Calculated properties

Ba3Ca3AlBiO2 (P-4m2) was studied in DFT-r2SCAN, where its density equals 4.817 g/cm³, its mean nearest-neighbor separation equals 2.726 angstrom, its lattice constant a equals 5.177 angstrom, its c lattice constant equals 10.29 angstrom and its mean distance d_avg of the 12 nearest atoms from the Al site equals 3.640 angstrom.